compound, system, theory, remark, "ΔE_seg (reference: solute at its most stable site in bulk Mo, negative = favourable) [eV]"
interstitial O at the asymmetric 48.9° Σ51 (1 4̄ 0)/(1̄0 2̄ 7) grain boundary in bcc Mo, "site ranked 89 of 121 from the most stable by a learned potential, 0.81 solute atoms per nm²", DFT (r2SCAN), not checked against measurements, -0.91